Simulation summary

| Formula | Symmetry | Method | Result |
|---|---|---|---|
| MnPt2Zn6 | C2/m | r²SCAN | nearest-neighbour Zn–Zn distance 2.60 Å; shortest Pt–Zn distance 2.66 Å; shortest Mn–Pt distance 2.69 Å |
| Al3PtZr3 | Cmcm | r²SCAN | PDOS(EF) of zirconium 4d orbitals per eV per atom of Zr 0.88; PDOS(EF) of platinum 5d orbitals per eV per atom of Pt 0.26; PDOS(EF) of aluminum 3p orbitals per eV per atom of Al 0.19 |
| (C8H14N2)Br2 | P-1 | r2SCAN+rVV10 | mh* (6° from a) 2.8 m_0; hole mass 22° off [011] 6.7 m_0; hole mass 10° off [01−1] 10 m_0 |
| Na2Y2O7B2 | P2_1/c | r²SCAN | average Bader volume per Na atom 8.4 Å^3; average Bader volume per Y atom 12.0 Å^3; average Bader volume per B atom 1.6 Å^3; average Bader volume per O atom 14.9 Å^3 |